Simulation summary

When RbMnBi [P4/nmm] is calculated with r²SCAN+rVV10, the hole mass (in the ab plane) is 0.47 m_e.
We ran r2SCAN meta-GGA on Y8Ti [I4/mmm] and found that its theoretical band gap is 0.0 eV.
We ran r2SCAN meta-GGA on RbLaGe(CN2)4 [I-4] and found that its r2SCAN gap without the coupling is 4.08 eV.
When GdCuAl [P-62m] is calculated with r2SCAN meta-GGA, the interband ε2 (0.5 eV) is 41, the interband ε2 (0.75 eV) is 35, the interband ε2 (1 eV) is 39, the interband ε2 (1.25 eV) is 29, the interband ε2 (1.5 eV) is 28 and the interband ε2 (2 eV) is 21.
We ran r2SCAN meta-GGA on Sc5As4S [Immm] and found that its unscreened plasma energy of free electrons is 3.51 eV, its least unscreened plasma energy over polarisations is 3.41 eV, its lowest plasmon is 0.89 eV, its width of clear window above plasmon is 0.00 eV, its sunlight absorbed by an opaque piece is 60 % and its daylight through a 10 nm film is 35 %.
We ran r²SCAN+U on Yb6NpO12 [R-3] and found that its volume is 13 Å³/atom.
We ran r2SCAN meta-GGA on Sc4Co3Ga16 [P4/mmm] and found that its colour CIELAB (L*) is 80, its colour CIELAB (a*) is -1, its colour CIELAB (b*) is 2 and its colour CIELAB (C*) is 2.
We ran r2SCAN meta-GGA on Li3ErY2Se6 [C2/m] (remark: 4f levels left out) and found that its energy above hull is 0.0 meV/atom and its density is 5.05 g/cm³.
When Sr3Mg4Au4 [Immm] is calculated with r2SCAN meta-GGA, the states at the Fermi level is 0.42 per eV per atom.
When HfZrCo4B4 [P4/mmm] is calculated with r2SCAN meta-GGA, the volume is 10 Å³/atom.
We ran r2SCAN meta-GGA on Sc2Ni3Ru [P63/mmc] and found that its interband ε2 (3 eV) is 18 and its interband ε2 (5 eV) is 7.4.
We ran r2SCAN meta-GGA on Sc6Zr2N [C2/c] and found that its resistivity times mean free path along worst axis is 79.7 ×10⁻¹⁶ Ω m² and its spin polarisation of current is 28 %.
When YScC [P3m1] is calculated with r²SCAN+rVV10, the formation energy is -0.4 eV/atom.
When MoRu5Si4 [P4/mmm] is calculated with r2SCAN meta-GGA, the shear modulus is 123 GPa, the Young's modulus is 324 GPa, the Poisson ratio is 0.31, the density is 9.28 g/cm³, the hydrostatic bulk modulus is 286 GPa and the universal anisotropy index is 0.55.
We ran r²SCAN+rVV10 on KNaHg2Br6 [R-3] and found that its distance to the next valence band is 0.00 eV.
We ran r2SCAN meta-GGA on SrPtP2 [Cmcm] and found that its colour CIELAB (L*) is 67, its colour CIELAB (a*) is 0.00, its colour CIELAB (b*) is 0.00 and its colour CIELAB (C*) is 0.00.